r2SCAN+rVV10 run on clean GaAs(001)-c(4×4)β, strained by −3.0% in its plane, neutral P atom on As's site, A = 1.20 nm² per surface cell (remark: this method missed its lab check) finished: E_seg, L8 → L1 (negative if favorable) = 0.45 eV, segregation energy from the eighth atomic layer to the second atomic layer (a fourfold site next to two anions) (negative if favourable) = 0.10 eV, segregation energy from the eighth atomic layer to the second atomic layer (a threefold site next to one anion) (negative if favourable) = 0.28 eV, energy change on moving the substituent from the eighth atomic layer to the fourth (negative if favourable) = -0.09 eV, E_seg(8→6) (negative = favourable) = 0.01 eV
HSE06-D3(BJ)//r2SCAN+rVV10 run on H-passivated diamond(111), neutral Si atom on C's site, A = 0.88 nm² per surface cell (remark: r2SCAN+rVV10 missed its lab check) finished: E_seg, L8 → L1 (negative if favorable) = -1.52 eV, segregation energy from the eighth atomic layer to the second atomic layer (negative if favourable) = -1.25 eV, segregation energy from the eighth atomic layer to the third atomic layer (negative if favourable) = -0.47 eV, energy change on moving the substituent from the eighth atomic layer to the fourth (negative if favourable) = -0.08 eV